Simulation summary

Formula & Symmetry & System & Theory & Remark & Result \\
\hline
GST-124 (GeSb2Te4) & #160 & Zn-on-Ge substitution, 1 out of 4 & r2SCAN+rVV10 & - & unit-cell parameter a 4.224 Å; c-axis lattice parameter 42.93 Å; average distance from the dopant site to its 3 nearest neighbors 2.604 Å; ΔV/V (per-atom volumes) 0.181 % \\
As3SbTe4Y8 & #166 & - & r2SCAN+SOC & - & electronic DOS in a window of about ±0.4 eV centered on the Fermi energy 0.363 states/eV per atom \\
Ga2MnNi3V2 & #224 & - & BEEF-vdW & doubtful: it includes the strain energy of another functional's geometry & formation energy -0.25 eV per atom \\
Ti2Mo2SeTe7 & P3m1 & P substituting for Te (site 2 of 7), 1 in 21 & r2SCAN+rVV10 & - & substitution energy E_sub 0.62 eV \\
(100)-oriented Gd2S3-type scandium sesquioxide surface & #62 & 11.2 Å thick & hybrid DFT (HSE06) & - & CBM depth below vacuum 3.30 eV \\
AsBe13Te12 & #1 & distant pair & HSE06+D3(BJ) & - & calculated max. energy gap near EF 2.224 eV; calculated highest occupied to lowest unoccupied eigenvalue gap 0.000 eV \\
Co7Pt3 & #12 & - & DFT (r2SCAN) & - & B0 211 GPa \\
(100)-oriented FeNi8Pt2 surface & #12 & 18.5 Å thick & EAM (force field) & - & surface formation energy 2.97 J/m² \\
vanadium monoboride (VB) & #62 & (001) facet, 8.5 Å thick & hybrid DFT (HSE06) & - & electron work function 4.31 eV \\
(100)-oriented Co2La2Mg surface & #127 & 10.9 Å thick & DFT-PBEsol & - & surface formation energy 0.72 J/m² \\
Au3BiCa4 & #166 & - & DFT (r2SCAN) & - & crystallographic density Dx 7.667 g/cm3; average distance from each atom to its closest neighbor 3.092 Å; unit-cell parameter a 5.098 Å; c-axis lattice parameter 27.72 Å; average nearest-neighbor distance around Au (CN = 8) 3.171 Å \\
double perovskite La2O6PtZn & - & - & DFT-PBEsol & - & mh* (harmonic average over directions) 1.773 m_e; arithmetic mean of the Voigt and Reuss shear moduli 49.38 GPa; E_VRH 134.7 GPa; Hill-averaged Poisson ratio 0.364; polycrystalline longitudinal sound velocity 5.222 km s⁻¹ \\
GeIn2Pd5 & #55 & - & DFT (r2SCAN) & - & unit-cell parameter a 5.641 Å; unit-cell parameter b 10.87 Å; c-axis lattice parameter 4.225 Å \\
In3PtTi12 & #123 & neutral In-site vacancy (site 2 of 2), 32-site supercell & DFT-PBEsol & - & electronic DOS in a window of about ±0.4 eV centered on the Fermi energy 1.470 states/eV per atom \\
Cl8K2O2OsRu & #2 & - & PBEsol+DMFT & - & largest screened d-shell local moment in the paramagnetic phase 1.267 Bohr magnetons; largest unscreened (instantaneous) d-shell local moment 1.908 Bohr magnetons \\
Sc4GaAl3N8 & Cm & - & DFT-PBEsol & - & calculated max. energy gap near EF 2.234 eV; calculated highest occupied to lowest unoccupied eigenvalue gap 2.234 eV \\